Y4SeO2 in R-3m, rhombohedral, (11-20) in-plane biaxial strain of +1%, no out-of-plane cell relaxation by PET-OMat-S (machine-learned potential) => energy relative to the unstrained cell 2.379 meV/atom, mean in-plane stress, positive in tension 1.837 GPa
Sr3CaSe4 in Pm-3m by DFT-PBEsol => lowest optical phonon at the zone centre (negative if imaginary) 65.48 cm⁻¹, mean electronic relative permittivity 5.528, long-wavelength refractive index (mean over directions) 2.351, birefringence (extraordinary less ordinary index) 0.000
Fe3Co3Ni2 in P4mm, tetragonal, cell parameters taken from Fe3Co3Pt2 by DFT-PBEsol => mean distance to the nearest neighbour 2.491 Å, mean distance from the Ni site to its first shell of neighbours 2.643 Å
La2Pt4InPb3 in P-4m2, tetragonal, cell parameters taken from La2Pt4InSn3 by TASK => reflectance at 589 nm 47.16 %, refractive index at 589 nm 2.464, extinction coefficient at 589 nm 2.579, refractive index at 193 nm 1.621, extinction coefficient at 193 nm 1.886
TiAl2 in Cmmm, +6.75% shear strain between [001] and [010] by revTPSS => density of states within about 0.2 eV of the Fermi level 0.453 states/eV per atom, energy relative to the unstrained cell 24.25 meV/atom, shear stress 7.439 GPa
C5H3Br2N in Fmm2, orthorhombic by DD-PBE0 => calculated band gap 5.87 eV
Bi8Te3 in R-3m, rhombohedral, -2% [0001] uniaxial strain by PBEsol+D3(BJ) => calculated band gap 0.00 eV
tricobalt nitride in P6_322, hexagonal, AFM, alternating (0001) planes by PBEsol+SOC => density of states within about 0.2 eV of the Fermi level 1.421 states/eV per atom, largest spin moment on one atom 0.873 μB, largest orbital moment on one atom, in size 0.038 μB